crystal  symmetry  case  method  remark  result
trigonal Ta₂N  P3̄1m  diffusion of interstitial Br, highest TS for 2D diffusion in the (001) plane, Br coordination: 6 Ta + 4 N  r²SCAN  -  partial charge on bromine from Bader analysis -0.93 e; QTAIM atomic basin volume of Br 16.1 Å3
wurtzite ZnO  P6₃mc  diffusion of interstitial Ni, path: the lowest for long-range travel within one plane, charge +2  r²SCAN  a rival form or path lies close; not checked against measurements  activation volume for migration (positive when the barrier increases with pressure) 6.0 Å3